DFT results

formula & space group & case & theory & remark & result \\
\hline
P substituting for Mo at the (114)[1-10] symmetric tilt grain boundary in C11b MoSi2 & - & one solute atom per 0.81 nm² & PBEsol & not checked against measurements; the solute relaxes over 1 Å off that site & ΔE_seg for the lowest-energy segregation site, bulk MoSi2 substitutional reference (negative = attractive) -2.58 eV \\
gas-phase reaction AsH2(NiPr2) → AsH + HNiPr2 & - & - & transition-state theory on ωB97M-V//PBE0-D3(BJ) & not checked against measurements; the products need a change of spin & log10 of the first-order rate coefficient at the high-pressure limit, in s⁻¹, at 200 °C -6.2; log10 of the first-order rate coefficient at the high-pressure limit, in s⁻¹, at 300 °C -2.8; log10 of the first-order rate coefficient at the high-pressure limit, in s⁻¹, at 400 °C -0.4 \\
wurtzite AlN & P63mc & Si on N's site, charge -1, no free-carrier scattering, 1e20 defects/cm³ & HSE06 (partly with r2SCAN force constants) + T-matrix and Boltzmann transport & the same calculation in r2SCAN missed its lab check on dopants that give free carriers; the defect's scattering is probably a little low; the change in the bonds probably reaches beyond the atoms calculated & average rate of phonon scattering by defects at 2 THz 1.1 ns⁻¹; average rate of phonon scattering by defects at 3 THz 8.7 ns⁻¹; average rate of phonon scattering by defects at 4 THz 65 ns⁻¹; average rate of phonon scattering by defects at 6 THz 170 ns⁻¹; average rate of phonon scattering by defects at 8 THz 150 ns⁻¹; average rate of phonon scattering by defects at 12 THz 130 ns⁻¹ \\
first intermediate in the cleavage of the Al–O bond of the Al2O3 cluster model Al(OH)F(H2O)-OAl(OH)2(H2O) by HF2⁻ in water & - & 3 further explicit waters, etchant at 1 mol/L, a path on which the metal first binds the new group; at this point: with the bond whole and a new group other than water on the metal & B3LYP-D4/C-PCM & - & Al(central)–O(leaving) bond length 1.918 Å \\
adatom of H on free-standing pentagonal monolayer PdSe2 & - & - & rev-vdW-DF2 & - & most stable charge state for EF at midgap 0.00 e \\
B4-type AlN with 16.7% of its cation sites occupied by Y, columnar dopant ordering along the c axis & - & Al40Y8N48 supercell, cell shape and volume relaxed to zero stress & r2SCAN+rVV10 & - & longitudinal wave velocity along the c axis at constant electric displacement 9.71 km s⁻¹ \\
a-InGaO (In:Ga = 1:2) & - & O atom (bonded to 2 In and 1 Ga; 3.40 Å from the defect) at an O vacancy (charge 0; the missing O was bonded to 4 In; nearest metals In at 1.9 Å, In at 2.1 Å, In at 2.2 Å, Ga at 3.3 Å and In at 3.6 Å) & r²SCAN & such values missed their lab check; a learned potential made the glass & ¹⁷O NMR quadrupolar coupling parameter C_Q 3.65 MHz; quadrupole asymmetry parameter η 0.53 \\
a-HfO2 (6.7 OH/nm²) & - & reaction AlMe3 → AlMe2* + Me* (AlMe3 = trimethylaluminium), supercell area of 1.19 nm² & optB88-vdW//r2SCAN+rVV10 & r2SCAN+rVV10 missed its lab check on barriers; one patch of a glass that a learned potential made & ETS − EIS, with the adsorbed state as initial state (IS) 0.61 eV; transition-state energy referenced to the reactants at infinite separation -0.98 eV \\
4H-SiC(000-1) with bilayer-height steps and H termination away from the reaction site & - & reaction SiH2(g) + CH3* → CH2(SiH3)* (insertion in a surface bond) at a surface Si atom at a step's edge, neighbouring Si capped by H, 2.62 nm² simulation cell & ωB97M-V//r2SCAN+rVV10 with a CCSD(T) cluster correction & not checked against measurements; a structure isn't fully relaxed & apparent barrier referenced to separated reactants 0.71 eV \\
Mo(OH)F4* fragmentation step giving MoF4* + OH* on an Mo(110) slab & - & - & r2SCAN+rVV10//rev-vdW-DF2 & the same calculation in rev-vdW-DF2 missed its lab check & forward activation barrier from the adsorbed reactant 0.14 eV \\
orthorhombic TiSi2 & Fddd, no. 70 & suspended (111)-oriented film, 1.98 nm in thickness,, a < b < c setting, 32 atomic planes, Si-terminated top and bottom, as-cut spacing of 0.28 Å to the next Si plane & RPBE on rescaled r2SCAN geometries & not checked against measurements; partly reconstructed from the ideal cut & energy ΔE above the bulk crystal at T = 0 K with diamond-phase Si as the reservoir for atoms in excess of stoichiometry 0.153 eV/atom; nominal-area surface energy γ (0 K, excess atoms at the chemical potential of bulk Si in the diamond structure) 1.70 J/m² \\
F on O's site in amorphous Ga2O3 & - & at an O site originally bonded to Ga at 1.79 Å, Ga at 1.86 Å, Ga at 1.98 Å, Fermi level at the conduction band minimum, against ½F2 and ½O2 & DD-PBE0 & a learned potential made the glass; not checked against measurements; one site in one model; the ion has left its site, so it's more like an interstitial near a neutral vacancy & E_form, charge state -1 0.04 eV \\
melt-quenched amorphous InGaZnO4 (quench rate 3 K/ps) & - & O atom (bonded to 1 In, 1 Ga and 2 Zn; 3.02 Å from the defect) at an O vacancy holding one H (charge -1; as H on metal; the missing O was bonded to 1 In and 2 Ga; nearest metals Ga at 1.6 Å, In at 1.6 Å, Ga at 2.2 Å, In at 3.1 Å and Ga at 3.6 Å) & r²SCAN & such values missed their lab check; a learned potential made the glass; metals trap two of the electrons, and in HSE06 such forms are almost never as stable as charge +1 & ¹⁷O NMR quadrupolar coupling parameter C_Q 3.50 MHz; quadrupole asymmetry parameter η 0.68 \\
gaseous SiMe(NH2)2 & - & name: diamido(methyl)silicon & r2SCAN-D4//ωB97X-D3(BJ) & not checked against measurements & IP_vert 6.81 eV; IE_ad 5.51 eV; vertical EA -0.01 eV; adiabatic electron affinity (AEA) 0.56 eV; first VDE of the corresponding monoanion 1.44 eV \\
an isolated pair of neutral N and Ne atoms & - & lowest electronic state found, positive if the Ne end is positive & scalar-relativistic r2SCAN & - & electric dipole moment at an internuclear distance of 0.7 Å 5.37 D; electric dipole moment at an internuclear distance of 0.8 Å 5.00 D; electric dipole moment at an internuclear distance of 0.9 Å 4.57 D; electric dipole moment at an internuclear distance of 1 Å 4.18 D; electric dipole moment at an internuclear distance of 1.1 Å 3.76 D; electric dipole moment at an internuclear distance of 1.2 Å 3.30 D \\
gaseous SbHCl & - & name: chlorohydridoantimony & binary-encounter-Bethe (BEB) theory on Hartree-Fock orbitals with an ωB97M-V threshold & not checked against measurements & total EI cross section (10 eV) 0.232 Å²; total EI cross section (12 eV) 0.738 Å²; total EI cross section (15 eV) 2.07 Å²; total EI cross section (20 eV) 4.20 Å²; total EI cross section (30 eV) 6.73 Å²; total EI cross section (50 eV) 8.26 Å² \\